With DFT-r2SCAN, we obtain for half-Heusler LiMgP (space group F-43m, No. 216) a calculated minimum direct band gap of 3.14 eV.

Calculations on RaPb₃F₈ (space group I4/mmm, No. 139) with DFT-HSE06 yield a calculated minimum direct band gap of 5.86 eV, a calculated fundamental gap including spin–orbit effects of 5.34 eV and a calculated direct band gap with SOC of 5.48 eV.

Calculations on Tl₂MgBrCl₃ (space group Immm, No. 71) with r²SCAN+rVV10 yield a calculated minimum direct band gap of 4.10 eV and a calculated fundamental gap including spin–orbit effects of 3.47 eV.

Calculations on C₁₅H₁₄Cl₂FNO₃ (space group P-1, No. 2) with r²SCAN+rVV10 yield a calculated minimum direct band gap of 3.48 eV.

Calculations on NaZnSbS₃ (space group P2₁/m, No. 11) with DFT-HSE06 yield a calculated minimum direct band gap of 2.70 eV, a calculated fundamental gap including spin–orbit effects of 2.37 eV and a calculated direct band gap with SOC of 2.64 eV.

Calculations on RbAgZrTe₃ (space group P2₁/m, No. 11) with DFT-HSE06 yield a calculated minimum direct band gap of 0.72 eV, a calculated fundamental gap including spin–orbit effects of 0.48 eV and a calculated direct band gap with SOC of 0.57 eV.

With DFT-HSE06, we obtain for VAt₂Cl (space group Cmcm, No. 63) a calculated minimum direct band gap of 0.78 eV.

With DFT-HSE06, we obtain for K₂UOSe₃ (space group Immm, No. 71) a calculated minimum direct band gap of 1.21 eV, a calculated fundamental gap including spin–orbit effects of 0.87 eV and a calculated direct band gap with SOC of 0.87 eV.

Calculations on Tl₂Cr₂TeS₆ (space group C2/m, No. 12) with DFT-HSE06 yield a calculated minimum direct band gap of 1.36 eV and a calculated fundamental gap including spin–orbit effects of 0.94 eV.

With DFT-HSE06, we obtain for Rb₃KTl₂F₆ (space group C2/m, No. 12) a calculated minimum direct band gap of 5.00 eV, a calculated fundamental gap including spin–orbit effects of 4.84 eV and a calculated direct band gap with SOC of 4.84 eV.

With r²SCAN+rVV10, we obtain for C24H24CuN6O14S2 (space group P-1) a calculated minimum direct band gap of 2.12 eV.

Calculations on C₃₀H₂₂Cl₂CuN₂O₁₂ (space group P-1, No. 2) with r²SCAN+rVV10 yield a calculated minimum direct band gap of 2.08 eV.

With DFT-HSE06, we obtain for GdNi₂O₄ (space group C2/c, No. 15) a calculated minimum direct band gap of 2.36 eV.

Calculations on cubic KAlO₂ with DFT-r2SCAN yield a calculated minimum direct band gap of 3.72 eV.

With DFT-HSE06, we obtain for Sr2Ti13O22 (space group C2) a calculated minimum direct band gap of 1.67 eV.

With DFT-HSE06, we obtain for NbSeO₅ (space group P1, No. 1) a calculated minimum direct band gap of 4.32 eV and a calculated fundamental gap including spin–orbit effects of 4.18 eV.

With DFT-r2SCAN, we obtain for KAg₃Se₂ (space group C2/m, No. 12) a calculated minimum direct band gap of 0.39 eV.

Calculations on SrPuN₂ (space group P6₃/mmc, No. 194) with DFT-HSE06 yield a calculated minimum direct band gap of 1.19 eV.

With DFT-r2SCAN, we obtain for TlRhF₅ (space group C2/c, No. 15) a calculated minimum direct band gap of 0.75 eV and a calculated fundamental gap including spin–orbit effects of 0.70 eV.

Calculations on SrNiPdO₄ (space group Imma, No. 74) with r²SCAN+U yield a calculated minimum direct band gap of 1.06 eV.

With DFT-HSE06, we obtain for AgV₃O₈ (space group P2₁/m, No. 11) a calculated minimum direct band gap of 2.11 eV and a calculated fundamental gap including spin–orbit effects of 2.04 eV.

With DFT-HSE06, we obtain for AlTaO4 (space group I41/a) a calculated minimum direct band gap of 5.33 eV, a calculated fundamental gap including spin–orbit effects of 5.28 eV and a calculated direct band gap with SOC of 5.33 eV.

With DFT-HSE06, we obtain for C₆H₆N₂O₅ (space group P-1, No. 2) a calculated minimum direct band gap of 3.87 eV and a calculated fundamental gap including spin–orbit effects of 3.85 eV.

Calculations on Mg₃TeO₆ (space group R-3, No. 148) with GW (G0W0 from r²SCAN) yield a calculated minimum direct band gap of 6.59 eV, a quasiparticle renormalization factor Z at the VBM of 0.79, a quasiparticle renormalization factor Z at the CBM of 0.84, a calculated fundamental gap including spin–orbit effects of 6.35 eV and a calculated direct band gap with SOC of 6.59 eV.